r²SCAN run on ZnMgO₂ (Pmc2₁), Ba-on-Zn substitution, alloy with an ordered atomic arrangement finished: d_NN(Ba–O) at q = +1 = 2.39 angstrom, magnitude of the Ba displacement from its lattice site for defect charge +1 = 0.20 angstrom, d_NN(Ba–O) at q = 0 = 2.43 angstrom, magnitude of the Ba displacement from its lattice site for defect charge 0 = 0.03 angstrom